{"formula": "rhombohedral NiPd2Co(11-20) slab", "sg": "R3m", "case": "5.3 Å film", "xc": "EAM (force field)", "specific surface energy [J m⁻²]": 1.83}
{"formula": "TiPd4", "sg": "I4/m", "case": "(001) surface, 7.7 Å film", "xc": "DFT-PBEsol", "specific surface energy [J m⁻²]": 1.93}